Ba3MnPu2O9 (P-3m1) was studied in r2SCAN+U, where its formation energy equals -3.12 eV per atom.